Crystal	Space group	System	Theory	Remark	Result
hydroxylated (101) face of α-cristobalite SiO2 with 4.9 OH nm⁻² present as single silanols	-	band of the O-C stretch of CH3 bonded to O (one mode per cell) at the reacting site after the step O-H* + SiMe3(OMe) → O-SiMe2(OMe)* + CH4, supercell cross-section 1.6 nm²	r2SCAN+rVV10	such values missed their lab check in r2SCAN+rVV10; the product may have lower forms	harmonic frequency 1060 cm^-1
tetragonal germania	-	N_O–Va_O complex, charge +4, C1 but nearly Cs symmetry, local vibrational mode: the 2nd highest of 2, mainly a stretch of Ge-N	HSE06 at r2SCAN's lattice	its lab check passed, but had no case like this	harmonic vibrational frequency 973 cm^-1
CuAu-I ordered In0.5Ga0.5As	-	Be_Ga–Te_As complex, In and Ga in alternate (001) planes (the real alloy is mostly random), charge 0, Cs symmetry, local vibrational mode: the highest of 3, mainly a stretch of As-Be	PBEsol at r2SCAN's lattice	-	vibrational wavenumber in the harmonic approximation using a cell with 64 sites and a single k point 474 cm^-1
clean Ir(111) surface	-	band of the rock of CH3 bonded to Ir (2 modes per cell) at the reacting site after the step SiMe3* → SiMe2* + Me* (earlier: SiMe3(NMe2) dissociates at its bond to NMe2), supercell cross-section 1.0 nm²	r2SCAN+rVV10	such values missed their lab check in r2SCAN+rVV10; the product may have lower forms	intensity-weighted mean harmonic frequency 765 cm^-1; vibrational wavenumber in the harmonic approximation with hydrogen exchanged for deuterium 564 cm^-1
clean Mo(110) surface	-	band of the symmetric C-H stretch of CH3 bonded to three Mo (one mode per cell) at the reacting site before the step Me* → CH2* + H* (earlier: Me is adsorbed alone), supercell cross-section 1.1 nm²	rev-vdW-DF2	such values missed their lab check in r2SCAN+rVV10	harmonic frequency 2652 cm^-1
zinc-blende InP	F-43m	C on P's site next to O on P's site, charge 0, Cs symmetry, local vibrational mode: the 2nd highest of 6	PBEsol at r2SCAN's lattice	the structure may be metastable in r2SCAN	vibrational wavenumber in the harmonic approximation using a cell with 64 sites and a single k point 509 cm^-1
GaP (gallium phosphide)	-	point defect P_i, charge -1, C2 symmetry, further mode above the host's phonon bands: the highest of 2, largest on a P with 4 Ga as neighbours	DFT (r2SCAN)	-	harmonic vibrational frequency 420 cm^-1
bare Si(100), with buckled dimers (p(2×2))	-	gain peak (mostly the umbrella of CH3 bonded to N) in the infrared difference spectrum (after less before, reacting groups only, field normal to the surface, 20 cm-1 line width) of the step HfCp(NMe2)3 → Hf(C5H5)(NMe2)2* + NMe2*, 1.2 nm² cell	r2SCAN+rVV10	the product may have lower forms	harmonic frequency 1406 cm^-1
clean Ru(0001) surface	-	band of the umbrella of CH3 bonded to Ga (2 modes per cell) at the reacting site after the step GaMe3 → GaMe2* + Me*, supercell cross-section 1.0 nm²	r2SCAN+rVV10	such values missed their lab check in r2SCAN+rVV10; the product may have lower forms	intensity-weighted mean harmonic frequency 1169 cm^-1; vibrational wavenumber in the harmonic approximation with hydrogen exchanged for deuterium 901 cm^-1
amorphous InGaZnO4 with 6.9 OH per nm²	-	band of the symmetric C-H stretch of CH3 bonded to C (3 modes per cell) at the reacting site before the step O-SiH2(NHtBu)* + H2O → O-SiH2(OH)* + tBuNH2 (earlier: SiH2(NHtBu)2 binds at O-H and loses NHtBu as tBuNH2), 1.2 nm² cell	r2SCAN+rVV10	such values missed their lab check in r2SCAN+rVV10; one small patch, and a learned potential made the glass	intensity-weighted mean harmonic frequency 2993 cm^-1; anharmonicity-corrected wavenumber (Morse model) 2863 cm^-1; vibrational wavenumber in the harmonic approximation with hydrogen exchanged for deuterium 2151 cm^-1
zinc-blende Si0.5Ge0.5	-	B_Si–Sb_Si complex, an ordered alloy, charge 0, Cs symmetry, local vibrational mode: the highest of 3	PBEsol at r2SCAN's lattice	-	vibrational wavenumber in the harmonic approximation using a cell with 64 sites and a single k point 565 cm^-1
β-Si3N4(0001) with 6.0 NH2/nm² and 6.0 NH/nm²	-	band of the symmetric N-H stretch of NH2 bonded to Hf (one mode per cell) at the reacting site before the step N-Hf(NH2)(NEtMe)2* + NH3 → N-Hf(NH2)2(NEtMe)* + HNEtMe (earlier: Hf(NEtMe)4 binds at N-H and loses NEtMe as HNEtMe, then NH3 replaces the grafted group's NEtMe with NH2, releasing HNEtMe), supercell cross-section 1.5 nm²	rev-vdW-DF2	such values missed their lab check in r2SCAN+rVV10	harmonic frequency 3374 cm^-1
tungstenite (tungsten disulfide)	P63/mmc	point defect N_S, 2H polytype, at the measured lattice, charge -1, C3v symmetry, local vibrational mode: the highest of 3	RPBE	-	harmonic vibrational frequency 580 cm^-1
hexagonal lanthana	P-3m1	Al_La–Al_La complex, charge 0, Ci but nearly C2h symmetry, local vibrational mode: the highest of 7	HSE06 at r2SCAN's lattice	its lab check passed, but had no case like this	harmonic vibrational frequency 731 cm^-1
4H-SiC	P63mc	S on C's site next to Si on C's site, 4H polytype, charge 0, C1 symmetry, local vibrational mode: the 2nd highest of 3, in a phonon gap	RPBE at r2SCAN's lattice	its lab check passed, but had no case like this	harmonic vibrational frequency 665 cm^-1
bixbyite In2O3	Ia-3	N on O's site next to N on O's site, charge +1, C2 symmetry, local vibrational mode: the only one, mainly a stretch of N-N	PBEsol at r2SCAN's lattice	its lab check passed, but had no case like this	harmonic vibrational frequency 999 cm^-1
2H-tungsten diselenide	-	Ta_W–H_i complex, 2H polytype, at the measured lattice, charge 0, C2v symmetry, local vibrational mode: the 3rd highest of 3	DFT-PBEsol	-	harmonic vibrational frequency 721 cm^-1
cubic Y2O3	Ia-3	Al on Y's site next to N on O's site, charge +2, C1 symmetry, local vibrational mode: the 2nd highest of 5, shared by the defect's Al and N	RPBE at r2SCAN's lattice	its lab check passed, but had no case like this	harmonic vibrational frequency 706 cm^-1
OH-covered monoclinic HfO2(-111) (2.3 terminal OH nm⁻², 2.3 bridging OH nm⁻²)	-	band of the scissor of CH2 bonded to C and Si (one mode per cell) at the reacting site after the step O-H* + Si(nPr)Cl3 → O-Si(nPr)Cl2* + HCl, supercell cross-section 1.3 nm²	DFT-PBEsol	such values missed their lab check in r2SCAN+rVV10; the product may have lower forms	harmonic frequency 1366 cm^-1
AlAs (aluminum arsenide)	-	C_As–Va_As complex, charge +2, Cs symmetry, local vibrational mode: the 2nd highest of 8	RPBE at r2SCAN's lattice	the structure may be metastable in r2SCAN	vibrational wavenumber in the harmonic approximation using a cell with 64 sites and a single k point 631 cm^-1
hydroxylated α-Al2O3(0001) slab bearing 15.3 bridging OH per square nanometer of surface	-	band of the rock of CH3 bonded to N (the 3rd highest in wavenumber of 3 such; 2 modes per cell) at the reacting site before the step O-H* + O-SiMe2(NMe2)* → (O)2SiMe2* + HNMe2 (earlier: SiMe2(NMe2)2 binds at O-H and loses NMe2 as HNMe2), supercell cross-section 1.4 nm²	r2SCAN+rVV10	such values missed their lab check in r2SCAN+rVV10	intensity-weighted mean harmonic frequency 1091 cm^-1; vibrational wavenumber in the harmonic approximation with hydrogen exchanged for deuterium 839 cm^-1
clean Rh(111) surface	-	band of the symmetric In-C stretch of CH3 bonded to In (one mode per cell) at the reacting site after the step InMe3 → InMe2* + Me*, supercell cross-section 1.0 nm²	r2SCAN+rVV10	such values missed their lab check in r2SCAN+rVV10; the product may have lower forms	harmonic frequency 447 cm^-1; vibrational wavenumber in the harmonic approximation with hydrogen exchanged for deuterium 410 cm^-1